Simulation summary

Calculations on Li2CuP (F-43m) (using the Li2CuAs cell parameters) with BLYP yield a calculated lowest direct bandgap of 0.360 eV.
With r²SCAN, we obtain for perovskite Ti3AlC (ε_[110] = +0.75%, uniaxial) a lowest optical-branch frequency at the BZ center (negative for an imaginary mode) of 220.0 cm^-1.
Calculations on Y2AsBi (P4/nmm) with GGA-PBEsol yield an atomic volume of 30.6 Å^3/atom.
Calculations on Mo2CrMn3 (R-3m) with BLYP yield a near-Fermi-level density of states (DOS, window half-width ≈ 0.2 eV) of 1.564 states/eV per atom.
With SevenNet-0 (machine-learned potential), we obtain for YSc2In2N5 (I4/mmm) (remark: without LO-TO splitting) a top zone-centre optical mode of 538 cm^-1.
Calculations on Cd5S3Te2 (C2) with HSE yield a calculated energy gap of 1.62 eV. As measured, CdS0.6Te0.4 (alloy) has an optical gap of 1.54 eV (film, direct allowed transition, Tauc plot).
With SevenNet-l3i5 (machine-learned potential), we obtain for KIrS2 (P-3m1) (remark: without LO-TO splitting) a top zone-centre optical mode of 332 cm^-1.
With AK13, we obtain for HfZrTi2Ni4Ge4 (Pm) (+3.38% shear strain between [010] and [001]) a calculated energy gap of 0.65 eV.
Calculations on Ti3RhCo2 (P4/mmm) with r²SCAN (remark: doubtful) yield a bulk elastic modulus of 177 GPa.
Calculations on Nb2Al3 (Fdd2) with r²SCAN yield a room-temperature resistivity of 63.3 μΩ·cm.
With PET-MAD-S 1.6 (machine-learned potential), we obtain for BaCa3Ge8 (R32) a lowest optical-branch frequency at the BZ center (negative for an imaginary mode) of -48.47 cm^-1.
Calculations on K2YO6I (Fm-3m) with BLYP yield an atomic volume of 14.8 Å^3/atom.
With PET-OMat-S (machine-learned potential), we obtain for chalcopyrite CdGeP2 (I-42d) (+1% biaxial strain in the (001) plane) a ΔE vs. the undeformed cell of 1.344 meV/atom and a mean in-plane normal stress in the tension-positive convention of 0.905 GPa.
Calculations on AgAu2TlTiS4 (P-42m) with r²SCAN (remark: doubtful: the cell and its end members may not have kept one structure) yield a formation energy referenced to the P-43m phases of Ag3TlTiS4 and Au3TlTiS4 of 0.065 meV/atom.
Calculations on AuGeSb (P213) with HSE yield a ΔH_f of 0.02 eV per atom.
Calculations on B4 ZnO (+1.6% equibiaxial strain in (10-10)) with GGA-PBEsol yield a ΔE vs. the undeformed cell of 2.839 meV/atom and a mean in-plane normal stress in the tension-positive convention of 2.958 GPa.